Calculated properties

1. low-density amorphous InGaZnO$_{4}$ (5.24 g/cm³), O atom (bonded to 2 In and 1 Zn; 3.94 Å from the defect) at an O vacancy (charge 0; the missing O was bonded to 3 In and 1 Zn; nearest metals In at 1.5 Å, In at 2.0 Å, Zn at 2.8 Å, In at 2.8 Å and In at 3.3 Å): HSE06 on r²SCAN geometries (remark: such values missed their lab check; a learned potential made the glass) quadrupole coupling C_Q of ¹⁷O 4.49 MHz
2. amorphous InZnO_x (In/Zn = 1/1), O atom (bonded to 2 In and 1 Zn at 1.93 to 2.13 Å), quenched, defect-free, sample ID 3: LAK on r²SCAN geometries (remark: such values missed their lab check; a learned potential made the glass) quadrupole coupling C_Q of ¹⁷O 4.92 MHz